{"formula": "Hf3OsCu2", "sg": "P4/mmm, No. 123", "case": "(103) facet", "xc": "r2SCAN", "surface energy [J/m2]": 1.9}
{"formula": "GaSn16(BF4)7F28", "sg": "Cm", "case": "(001) surface", "xc": "r²SCAN+rVV10", "surface energy [J/m2]": 0.2}
{"formula": "V2P4S13", "sg": "P-1, No. 2", "case": "(110) facet", "xc": "r²SCAN+rVV10", "surface energy [J/m2]": 0.2}
{"formula": "Ba24TiSi7O40", "sg": "I-4m2, No. 119", "case": "(110) facet", "xc": "r2SCAN", "surface energy [J/m2]": 0.8}
{"formula": "CuHg2GaSe4", "sg": "I-42m, No. 121", "case": "(102) facet", "xc": "r²SCAN+rVV10", "surface energy [J/m2]": 0.4}
{"formula": "AgCu2GeTe4", "sg": "I-42m, No. 121", "case": "(001) facet", "xc": "r²SCAN+rVV10", "surface energy [J/m2]": 0.6}
{"formula": "CaZrN2", "sg": "R-3m, No. 166", "case": "(10-14) facet", "xc": "r2SCAN", "surface energy [J/m2]": 1.1}
{"formula": "Sc2Ni3Ir", "sg": "R-3m", "case": "(21-31) surface, no spin", "xc": "r2SCAN", "surface energy [J/m2]": 2.1}
{"formula": "MgPtCd", "sg": "P63/mmc, No. 194", "case": "(10-12) facet", "xc": "r2SCAN", "surface energy [J/m2]": 1.1}
{"formula": "MgPd2Au", "sg": "I4/mmm", "case": "(116) surface", "xc": "r2SCAN", "surface energy [J/m2]": 1.4}
{"formula": "Zr3BiN", "sg": "Pm-3m, No. 221", "case": "(310) facet", "xc": "r2SCAN", "remark": "perhaps lowered by a distortion", "surface energy [J/m2]": 1.0}
{"formula": "BaIn2Te4", "sg": "Cccm", "case": "(021) surface", "xc": "r²SCAN+rVV10", "remark": "may be polar", "surface energy [J/m2]": 0.5}
{"formula": "K2Cu2SnTe4", "sg": "Fmm2, No. 42", "case": "(100) facet", "xc": "r²SCAN+rVV10", "remark": "may be polar", "surface energy [J/m2]": 0.6}
{"formula": "Lu2Hf2O7", "sg": "C2/m", "case": "(111) surface", "xc": "r2SCAN", "surface energy [J/m2]": 1.1}
{"formula": "KAg23S8F8", "sg": "P1", "case": "(011) surface", "xc": "r2SCAN", "surface energy [J/m2]": 0.4}
{"formula": "CaMg15Te8S8", "sg": "C2", "case": "(10-1) surface", "xc": "r2SCAN", "surface energy [J/m2]": 0.7}
{"formula": "Sr4Cu2O7", "sg": "P21/c", "case": "(101) surface", "xc": "r2SCAN", "surface energy [J/m2]": 0.9}
{"formula": "Fe2Ni", "sg": "Cmcm, No. 63", "case": "(001) facet", "xc": "r2SCAN", "surface energy [J/m2]": 2.5}
{"formula": "CsSmZnTe3", "sg": "Cmcm, No. 63", "case": "(010) facet", "xc": "r²SCAN+rVV10", "surface energy [J/m2]": 0.3}
{"formula": "MgAlCrS4", "sg": "Imma, No. 74", "case": "(001) facet", "xc": "r2SCAN", "surface energy [J/m2]": 0.7}
{"formula": "Sc2MgIr3", "sg": "Cmmm, No. 65", "case": "(010) facet", "xc": "r2SCAN", "surface energy [J/m2]": 2.0}
{"formula": "BaCa3Pb2O8", "sg": "Pm", "case": "(110) surface", "xc": "r2SCAN", "surface energy [J/m2]": 0.9}
{"formula": "AsTeSe4", "sg": "C2/m", "case": "(110) surface", "xc": "r²SCAN+D4", "surface energy [J/m2]": 0.2}
{"formula": "gamma-Y2Si2O7", "case": "(001) facet", "xc": "r2SCAN", "surface energy [J/m2]": 1.4}
{"formula": "CuMnVO4", "sg": "Cmcm", "case": "(010) surface", "xc": "r²SCAN+U+rVV10", "remark": "may be polar", "surface energy [J/m2]": 1.7}
{"formula": "Pd4GeSb", "sg": "Pnma, No. 62", "case": "(011) facet", "xc": "RPBE", "surface energy [J/m2]": 0.7}
{"formula": "TiV2O6", "sg": "Cm, No. 8", "case": "(201) facet", "xc": "r²SCAN+U+rVV10", "remark": "may be polar", "surface energy [J/m2]": 0.8}
{"formula": "Mg16Ga8SbP7N32", "sg": "Cm, No. 8", "case": "(110) facet", "xc": "r2SCAN", "surface energy [J/m2]": 1.4}
{"formula": "Cs12Hg12GaSb11Se36", "sg": "Cm, No. 8", "case": "(11-2) facet", "xc": "r2SCAN", "remark": "perhaps lowered by a distortion", "surface energy [J/m2]": 0.2}
{"formula": "SmAuPb", "sg": "P63/mmc, No. 194", "case": "(10-12) facet", "xc": "r2SCAN", "surface energy [J/m2]": 0.6}
{"formula": "AgPS", "sg": "I-4, No. 82", "case": "(310) facet", "xc": "r²SCAN+rVV10", "remark": "perhaps lowered by a distortion", "surface energy [J/m2]": 0.3}
{"formula": "Mg2ZnBN3", "sg": "P63/mmc", "case": "(10-10) surface", "xc": "r2SCAN", "surface energy [J/m2]": 1.1}